PtCl2(CO)* dissociation to PtCl(CO)* + Cl* on Si-terminated PtSi(011) (cell axes ordered b < a < c) by optB88-vdW//rev-vdW-DF2 (remark: the same calculation in rev-vdW-DF2 missed its lab check; the saddle is mainly another motion than the bond's breaking; further bonds break past the saddle) -> barrier height from the adsorbed reactant to the transition state 0.01 eV
the reaction CH3CH(CH3)NCH* → CH3CH(CH3)N* + CH* on Al/Ni-terminated NiAl(110) by r2SCAN+rVV10//rev-vdW-DF2 (remark: the same calculation in rev-vdW-DF2 missed its lab check) -> barrier height from the adsorbed reactant to the transition state 1.08 eV
CCH2CH2C* → CCH2CHC* + H* on Ru(0001) by optB88-vdW//rev-vdW-DF2 (remark: the same calculation in rev-vdW-DF2 missed its lab check) -> barrier height from the adsorbed reactant to the transition state 0.59 eV
decomposition of surface-bound O3 to surface-bound O2 and O on Rh(111) with 6.0 coadsorbed Cl atoms per nm², simulation cell of 1.01 nm² in the surface plane by rev-vdW-DF2 (remark: this method missed its lab check on clean surfaces' barriers; an adsorbed state may be short-lived; it may split as it lands; the saddle has no imaginary mode on a rigid slab; the saddle is mainly another motion than the bond's breaking) -> barrier height from the adsorbed reactant to the transition state 0.12 eV
the reaction NCCN* → 2 CN* on Mo(110) by r2SCAN+rVV10//rev-vdW-DF2 (remark: the same calculation in rev-vdW-DF2 missed its lab check) -> barrier height from the adsorbed reactant to the transition state 0.44 eV
decomposition of adsorbed Al(N(CH3)2)Cl to surface-bound Al(N(CH3)2) and an adsorbed chlorine atom on the Al/Rh-terminated (110) surface of RhAl by RPBE//rev-vdW-DF2 -> barrier height from the adsorbed reactant to the transition state 0.50 eV
the reaction C2H5* → CH3* + CH2* on Ir(111) by r2SCAN+rVV10//rev-vdW-DF2 (remark: the same calculation in rev-vdW-DF2 missed its lab check) -> barrier height from the adsorbed reactant to the transition state 1.41 eV
surface decomposition of SiFCH3* to SiCH3* + F* on the Si termination of tetragonal-phase MoSi2(112) by r2SCAN+rVV10//rev-vdW-DF2 (remark: the same calculation in rev-vdW-DF2 missed its lab check) -> barrier height from the adsorbed reactant to the transition state 0.80 eV
the reaction SiH3SiH2SiH2* → SiH2SiH2* + SiH3* on Si-terminated tetragonal WSi2(112) by rev-vdW-DF2 (remark: this method missed its lab check) -> barrier height from the adsorbed reactant to the transition state 0.73 eV
the reaction Ti(HBr)NBr2* → TiNBr2* + HBr* on N/Ti-terminated TiN(100) by RPBE//rev-vdW-DF2 (remark: a bond is so stretched that an adsorbate may be little more than its pieces; freeing the products takes more than this barrier; a reactant or product has no intact minimum; the top lies below the separated reactants or products) -> barrier height from the adsorbed reactant to the transition state -0.05 eV
elementary step MoNF5* → MoNF4* + F* on β-Mo2N(001) (Mo/N termination) by optB88-vdW//rev-vdW-DF2 (remark: the same calculation in rev-vdW-DF2 missed its lab check) -> barrier height from the adsorbed reactant to the transition state 0.54 eV
the reaction Al(C2H5)2Cl* → Al(C2H5)2* + Cl* on Al/Ir-terminated IrAl(110) by rev-vdW-DF2 (remark: this method missed its lab check) -> barrier height from the adsorbed reactant to the transition state 0.25 eV, apparent activation barrier, referenced to the gas-phase reactant -1.87 eV
CH2C(CH2)NH2* → CH2C(CH2)NH* + H* on Cu(111) by RPBE//rev-vdW-DF2 -> barrier height from the adsorbed reactant to the transition state 1.45 eV
SiBr4_ads → SiBr3_ads + Br_ads on silicon-terminated TaSi2(10-12) by rev-vdW-DF2 (remark: this method missed its lab check) -> barrier height from the adsorbed reactant to the transition state 0.32 eV, apparent activation barrier, referenced to the gas-phase reactant -0.20 eV
decomposition of chemisorbed or physisorbed CH3CH2NHCH3 to surface-bound CH3NHCH2CH2 and H on Ni/Si-terminated NiSi(111) by r2SCAN+rVV10//rev-vdW-DF2 (remark: the same calculation in rev-vdW-DF2 missed its lab check) -> barrier height from the adsorbed reactant to the transition state 1.38 eV, apparent activation barrier, referenced to the gas-phase reactant -0.41 eV
the reaction N(CH3)3* → CH3N(CH2)CH3* + H* on Al-terminated θ-CuAl2(001) by r2SCAN+rVV10//rev-vdW-DF2 (remark: the same calculation in rev-vdW-DF2 missed its lab check) -> barrier height from the adsorbed reactant to the transition state 1.49 eV, apparent activation barrier, referenced to the gas-phase reactant 0.42 eV
SiBrI2_ads → SiBrI_ads + I_ads on silicon-terminated Mo3Si(110) by RPBE//rev-vdW-DF2 -> barrier height from the adsorbed reactant to the transition state 0.20 eV
TaNBr2(ads) → TaNBr(ads) + Br(ads) on ε-TaN(10-11) (N termination) by RPBE//rev-vdW-DF2 -> barrier height from the adsorbed reactant to the transition state 0.38 eV
CHCCHCC(a) → CHCC(a) + CHC(a), CoAl(110), Al/Co termination by rev-vdW-DF2 (remark: this method missed its lab check) -> barrier height from the adsorbed reactant to the transition state 1.64 eV
AlHF2_ads → AlF2_ads + H_ads on aluminum-terminated RuAl(100) by r2SCAN+rVV10//rev-vdW-DF2 (remark: the same calculation in rev-vdW-DF2 missed its lab check) -> barrier height from the adsorbed reactant to the transition state 1.39 eV, apparent activation barrier, referenced to the gas-phase reactant -1.35 eV
the reaction SiH3Cl* → SiH3* + Cl* on Si-terminated NiSi2(111) by optB88-vdW//rev-vdW-DF2 (remark: the same calculation in rev-vdW-DF2 missed its lab check) -> barrier height from the adsorbed reactant to the transition state 0.62 eV, apparent activation barrier, referenced to the gas-phase reactant 0.25 eV
the reaction Al(CH3CH(CH2)CH3)(CH3CH(CH3)O)* → Al(CH3CH(CH3)O)* + CH3CH(CH2)CH3* on Al-terminated Al3Ti(110) by RPBE//rev-vdW-DF2 -> barrier height from the adsorbed reactant to the transition state 0.98 eV
the reaction SiI3* → SiI2* + I* on Si-terminated NbSi2(10-12) by RPBE//rev-vdW-DF2 -> barrier height from the adsorbed reactant to the transition state 0.09 eV
decomposition of chemisorbed or physisorbed SiH2Cl to surface-bound SiHCl and H on Co/Si-terminated CoSi2(110) by RPBE//rev-vdW-DF2 -> barrier height from the adsorbed reactant to the transition state 0.05 eV
decomposition of chemisorbed or physisorbed CH3C(CH)N to surface-bound CH3CCH and N on Co/Si-terminated CoSi(100) by RPBE//rev-vdW-DF2 -> barrier height from the adsorbed reactant to the transition state 1.56 eV
the reaction Al(MeCp)(CH3)2* → Al(MeCp)(CH3)* + CH3* on Al/Sc-terminated Al3Sc(111) by optB88-vdW//rev-vdW-DF2 (remark: the same calculation in rev-vdW-DF2 missed its lab check) -> barrier height from the adsorbed reactant to the transition state 0.49 eV, apparent activation barrier, referenced to the gas-phase reactant -1.11 eV
SiClCH3* → SiCH3* + Cl* on Co(0001) by r2SCAN+rVV10//rev-vdW-DF2 (remark: the same calculation in rev-vdW-DF2 missed its lab check) -> barrier height from the adsorbed reactant to the transition state 0.08 eV
Ta(C2H4)F4* dissociation to TaF4* + C2H4* on Al3Ta(110)-Al by RPBE//rev-vdW-DF2 -> barrier height from the adsorbed reactant to the transition state 0.80 eV
reaction SiN(CH3)2(a) → N(CH3)2(a) + Si(a) on δ-Ni2Si(100), Ni termination, b < a < c axis convention by RPBE//rev-vdW-DF2 -> barrier height from the adsorbed reactant to the transition state 1.18 eV
surface step SiHOH(ads) → SiOH(ads) + H(ads) on CsCl-structured RuSi(110) with mixed Ru/Si termination by r2SCAN+rVV10//rev-vdW-DF2 (remark: the same calculation in rev-vdW-DF2 missed its lab check) -> barrier height from the adsorbed reactant to the transition state 0.67 eV
the reaction Al(C2H5)2Br* → Al(C2H5)2* + Br* on Al-terminated γ-TiAl(110) by optB88-vdW//rev-vdW-DF2 (remark: the same calculation in rev-vdW-DF2 missed its lab check; a reactant or product has no intact minimum; further bonds break past the saddle) -> barrier height from the adsorbed reactant to the transition state 0.13 eV, apparent activation barrier, referenced to the gas-phase reactant -1.39 eV